Computed values

With HSE06+D3(BJ), we obtain for Ga1 In3 Se3 Te1 (No. 6) (28% unlike-species pairs, Pm ordering) (remark: doubtful: it includes the strain energy of another functional's geometry) a ΔE relative to the Pm ordered structure (39% unlike pairs) of -0.168 meV per atom.